At the PBEsol level, Hf₀.₅Zr₀.₅O₂:Sr (Pca2₁, 6.25% cation-site substitution, 3.12% of O sites vacant for charge balance) ((111) film at 0% biaxial strain, one quasi-random Hf15Zr15Sr2O62 cell, single domain, axis 1 the long one and 3 along the polarization as counted from fluorite) (remark: not checked against measurements) shows a stress-form piezoelectric constant (e33) of -1.34 C/m², a stress-form piezoelectric constant (e31) of -1.13 C/m², a stress-form piezoelectric constant (e32) of -1.71 C/m², a stress-form piezoelectric constant (e15) of -0.26 C/m² and a stress-form piezoelectric constant (e24) of 0.57 C/m².

According to r2SCAN+rVV10, polar orthorhombic (Pca21) ZrO2 with Y on 3.12% of the cation sites and Ta on 3.12% of the cation sites (stress-free, one quasi-random Zr30YTaO64 cell, single domain, axis 1 the long one and 3 along the polarization as counted from fluorite) (remark: not checked against measurements) has a stress-form piezoelectric constant (e33) of -1.69 C/m², a stress-form piezoelectric constant (e31) of -1.77 C/m², a stress-form piezoelectric constant (e32) of -1.90 C/m², a stress-form piezoelectric constant (e15) of -0.26 C/m² and a stress-form piezoelectric constant (e24) of 0.74 C/m².

At the r2SCAN+rVV10 level, Pca21-phase Hf₀.₅Zr₀.₅O₂ doped with 3.12% La and 3.12% Al (cation-site basis) and containing 1.56% compensating O vacancies (O-site basis) (stress-free, one quasi-random Hf15Zr15LaAlO63 cell, single domain, axis 1 the long one and 3 along the polarization as counted from fluorite) (remark: not checked against measurements) shows a stress-form piezoelectric constant (e33) of -1.68 C/m², a stress-form piezoelectric constant (e31) of -1.39 C/m², a stress-form piezoelectric constant (e32) of -1.73 C/m², a stress-form piezoelectric constant (e15) of -0.20 C/m² and a stress-form piezoelectric constant (e24) of 0.54 C/m².

According to r2SCAN+rVV10, wurtzite Al₀.₇₅Sc₀.₂₅N alloyed with Ca and Zr at 8.33% and 8.33% of the cation sites, respectively (stress-free, one quasi-random Al28Sc12Zr4Ca4N48 cell, single domain) (remark: not checked against measurements) has a stress-form piezoelectric constant (e33) of 2.63 C/m², a stress-form piezoelectric constant (e31) of -0.74 C/m², a stress-form piezoelectric constant (e15) of -0.28 C/m² and an e31,f of -2.53 C/m².

At the LDA level, HfO₂:Gd (Pca2₁, 6.25% cation-site substitution, 1.56% of O sites vacant for charge balance) ((001) film at -3% biaxial strain, one quasi-random Hf30Gd2O63 cell, single domain, axis 1 the long one and 3 along the polarization as counted from fluorite) (remark: not checked against measurements; functionals disagree widely) shows a stress-form piezoelectric constant (e33) of -0.82 C/m².

At the PBEsol level, polar orthorhombic (Pca21) HfO2 with La on 6.25% of the cation sites and Ta on 6.25% of the cation sites ((001) film at -2% biaxial strain, one quasi-random Hf28La2Ta2O64 cell, single domain, axis 1 the long one and 3 along the polarization as counted from fluorite) (remark: not checked against measurements) shows a stress-form piezoelectric constant (e33) of -0.90 C/m², a stress-form piezoelectric constant (e31) of -0.97 C/m², a stress-form piezoelectric constant (e32) of -1.29 C/m², a stress-form piezoelectric constant (e15) of -0.01 C/m² and a stress-form piezoelectric constant (e24) of 0.91 C/m².

At the HSE06 level, Pca21-phase ZrO₂ doped with 12.5% Gd and 6.25% Ti (cation-site basis) and containing 3.12% compensating O vacancies (O-site basis) (stress-free, one quasi-random Zr26Gd4Ti2O62 cell, single domain, axis 1 the long one and 3 along the polarization as counted from fluorite) (remark: not checked against measurements; the polar phase is strongly distorted) shows a stress-form piezoelectric constant (e33) of -0.54 C/m², a stress-form piezoelectric constant (e31) of -0.77 C/m², a stress-form piezoelectric constant (e32) of -0.55 C/m², a stress-form piezoelectric constant (e15) of 0.03 C/m² and a stress-form piezoelectric constant (e24) of 0.70 C/m².

According to LDA, Pca2₁ ZrO₂ with 3.12% Ga on cation sites and 1.56% F on anion sites (stress-free, one quasi-random Zr31GaO63F cell, single domain, axis 1 the long one and 3 along the polarization as counted from fluorite) (remark: not checked against measurements) has a stress-form piezoelectric constant (e33) of -1.82 C/m², a stress-form piezoelectric constant (e31) of -1.43 C/m², a stress-form piezoelectric constant (e32) of -1.76 C/m², a stress-form piezoelectric constant (e15) of -0.28 C/m² and a stress-form piezoelectric constant (e24) of 0.77 C/m².